| Formula | Symmetry | lab value | Functional | Electron effective mass [m_e] |
|---|---|---|---|---|
| corundum-type In2O3 | #167 | In2O3 (cubic, Ia-3): electron mass 0.3 m_e | PBE+D3 | 0.15 |
| Al2PAs | #160 | - | GGA-PBE | 0.32 |